According to BEEF-vdW on rev-vdW-DF2 geometries, an ordered monolayer of the alcohol C12H26O (R-OH → RO* + H*, R = dodecyl, H* on a surface anion) on clean AlN(10-10) surface (molecules packed at 4.32 per nm², 2 to a cell) (remark: not checked against measurements) has a per-molecule reaction energy ΔE_r (from the uncoated surface and gaseous reactant, ΔE_r < 0 favorable) of -3.62 eV.

According to optB88-vdW//rev-vdW-DF2, the decomposition of chemisorbed or physisorbed CH3CH(CH3)O to surface-bound CH3C(CH3)O and H on Si/Ti-terminated Ti5Si3(0001) (remark: the same calculation in rev-vdW-DF2 missed its lab check; the program warned about an electronic state; the barrier may be too low, as DFT didn't follow the whole path) has an activation barrier relative to the adsorbed reactant of 1.12 eV.

At the harmonic transition-state theory on optB88-vdW//rev-vdW-DF2 level, the surface step Ru(CH2CHCH2)2* + O* → Ru(CH2CHCH2)* + CH2CHCH2O* on the (0001) face of ruthenium (remark: the same calculation in rev-vdW-DF2 missed its lab check on barriers; the saddle is only one stage's, and another may be higher; a lower path, on which other bonds change too, may exist; the barrier may be far too high, as the path may not begin at the reactant's lowest pose; DFT didn't follow the whole path) shows a log10(k_f/s⁻¹) at 200 °C, per site at unit coverages of -10.3, a log10(k_f/s⁻¹) at 300 °C, per site at unit coverages of -6.0, a log10(k_f/s⁻¹) at 400 °C, per site at unit coverages of -3.0 and a log10 of the reverse rate constant in s⁻¹ at 300 °C, per site at unit coverages of 0.6.

At the LDA level, wurtzite ZnO doped with 8.33% Cd on the cation sites ((0001) layer biaxially strained by 0%, one Zn44Cd4O48 quasirandom cell, no configurational averaging) (remark: not checked against measurements) shows a cell length a of 3.218 angstrom and a c-axis lattice parameter of 5.190 angstrom.

According to HSE06, a N–Cu defect pair (N(O)–Cu(i)) in sapphire (Al2O3) (charge +3, spin 3/2, about C1 symmetry, nucleus: N with 1 Cu at 1.93 Å and 4 Al at 1.96 to 2.27 Å, part of the defect and with the most spin) has a ¹⁴N isotropic hyperfine coupling constant of 9.99 MHz, a dipolar hyperfine coupling T of ¹⁴N (A∥ = A_iso + 2T) of -9.34 MHz, a site spin magnetisation (Voronoi-cell integration) of 1.061 electrons, a l = 0 projected spin population in the atom's PAW sphere of 0.025 electrons and a p-projected spin magnetization within the atom's PAW sphere of 0.746 electrons.

At the r2SCAN+rVV10 with HSE06 band edges level, Ba on Zn's site in MgZnSe2 (space group P-4m2) (an ordered alloy, in the growth that favours it most, with chemical potentials relative to the elements of -3.17 eV for Ba and 0 eV for Zn) (remark: not converged with the cell's size; not checked against measurements) shows a formation energy E_f of the defect with charge 0 for a Fermi level at the top of the valence band of 1.73 eV and a defect formation energy at mid-gap of 1.73 eV.

At the rev-vdW-DF2 level, HCOOH(ads) → HCO(ads) + OH(ads) on O-covered Mo(110), initial O coverage 10.7 atoms nm⁻² (1.12 nm² of surface per periodic cell) (remark: this method missed its lab check on clean surfaces' barriers; the layer has a lower arrangement that the search missed; the barrier may be far too high, as the path may not begin at the reactant's lowest pose; counts from the reactant's rearranged layer; the top may be too high, as its layer is in a higher form than the reactant's; any barrier to entering the layer is left out) shows an E_TS relative to the gas-phase reactant of -0.66 eV.

At the LAK on r2SCAN geometries level, a Ga atom (neighbours O at 1.84, 1.84 and 1.86 Å; H at 1.67 and 1.93 Å; nearest metal In at 2.91 Å; 1.61 Å from the defect) at an O vacancy holding two H (charge 0; as two H on metals; the missing O was bonded to 1 In and 2 Ga; nearest metals Ga at 1.6 Å, Ga at 2.1 Å, In at 2.4 Å, Ga at 3.2 Å and Ga at 3.6 Å) in In-Ga-O in the amorphous phase (In:Ga at. ratio 1:5) (remark: such values missed their lab check; a learned potential made the glass) shows a gallium-71 quadrupolar coupling C_Q of 31.5 MHz and an asymmetry η_Q of the quadrupole coupling tensor of 0.18.